Computed values

compound	case	theory	remark	result
bond-breaking step IrCl₃* → IrCl₂* + Cl* on boron-precovered iridium (111), 21.3 B nm⁻²	1.03 nm² cell	r2SCAN+rVV10//rev-vdW-DF2	the same calculation in rev-vdW-DF2 missed its lab check on clean surfaces' barriers; the surface itself rearranges; it may split as it lands; the barrier may be too high, as the path starts above the reactants' lowest state; the saddle has no imaginary mode on a rigid slab; the search may have missed a lower arrangement of the layer	activation energy (Ea) relative to the adsorbed reactant state 0.41 eV
reaction Ru(EtCp)2* → Ru(EtCp)* + (EtCp)* on Ru(10-15) precovered with 1.2 (EtCp) per nm²	1.69 nm² cell	optB88-vdW//rev-vdW-DF2	the same calculation in rev-vdW-DF2 missed its lab check on clean surfaces' barriers; an adsorbate's ring lies on the surface, and has nearly left its metal; an adsorbed state may be short-lived; the barrier may be far too high, as the path may not begin at the reactant's lowest pose	activation energy (Ea) relative to the adsorbed reactant state 0.31 eV
the reaction Rh(CH2CHCHCH2)(Cp)* → Rh(Cp)* + CH2CHCHCH2* on Rh(111)	-	optB88-vdW//rev-vdW-DF2	the same calculation in rev-vdW-DF2 missed its lab check; an adsorbate's ring lies on the surface, and has nearly left its metal; DFT didn't follow the whole path	activation energy (Ea) relative to the adsorbed reactant state 0.53 eV
decomposition of surface-bound HCOOH to surface-bound HCOO and H on Mo(321) with 9.0 coadsorbed CO per nm²	1.11 nm² cell	optB88-vdW//rev-vdW-DF2	the same calculation in rev-vdW-DF2 missed its lab check on clean surfaces' barriers; the surface itself rearranges; the layer has a lower arrangement that the search missed; the search may have missed a lower arrangement of the layer	activation energy (Ea) relative to the adsorbed reactant state 0.85 eV
CH₂NH* → CH₂* + NH* step on Al-terminated D0₂₃ ZrAl₃(110)	-	RPBE//rev-vdW-DF2	-	activation energy (Ea) relative to the adsorbed reactant state 1.09 eV; transition-state energy relative to the gas-phase reactant 0.00 eV
reaction O2* → 2 O* on Al/Cu-terminated θ-CuAl2(101)	-	rev-vdW-DF2	this method missed its lab check; it probably has a faster way to split	activation energy (Ea) relative to the adsorbed reactant state 0.05 eV; transition-state energy relative to the gas-phase reactant -3.01 eV
reaction Ru(EtCp)2* → Ru(EtCp)* + (EtCp)* on Al-terminated RuAl(100) precovered with 2.5 CH3 per nm²	1.61 nm² cell	RPBE//rev-vdW-DF2	the saddle has no imaginary mode on a rigid slab; DFT didn't follow the whole path; the reactant is unbound in this method, so this means little	activation energy (Ea) relative to the adsorbed reactant state 2.61 eV
the reaction CHNH* → CNH* + H* on Al-terminated NiAl(100)	-	optB88-vdW//rev-vdW-DF2	the same calculation in rev-vdW-DF2 missed its lab check	activation energy (Ea) relative to the adsorbed reactant state 1.79 eV